Computed values

## a-HfO2 (6.7 OH/nm²) with 1.7 HCl/nm² adsorbed, 1.20 nm² cell
HSE06//r2SCAN+rVV10 results
remark: a rebuilt layer, which a real surface needn't reach; one patch of a glass that a learned potential made
vacuum-level shift ΔE_vac from the unmodified surface, with the slab-interior potential as reference: 0.77 eV

## quartz (silicon(IV) oxide) (space group P3_221), Si-site Zr adjacent to a H interstitial (Zr_{Si}–H_{i}), in its lowest form at each charge
r²SCAN results
remark: not checked against measurements
algebraically smallest eigenvalue of Pij, the elastic dipole tensor, in the -1 charge state with EF at the valence-band edge (positive if the crystal expands): 2.7 eV
middle principal elastic dipole moment at charge -1, Fermi level at VBM (sign convention: positive expands the crystal): 7.6 eV
maximum eigenvalue of the elastic dipole tensor Pij for q = -1 and EF = E_VBM (positive = expansive): 11.1 eV

## initially bare Si(111), with adatoms and rest atoms (2×2), after adsorbing 1.3 I per nm², reaction HI(g) → I(surface) + 1/2 H2(g), 1.53 nm² cell
HSE06//r2SCAN+rVV10 results
remark: r2SCAN+rVV10 missed its lab check on metals; a rebuilt layer, which a real surface needn't reach
mean differential reaction energy over the range from zero to this coverage: -1.88 eV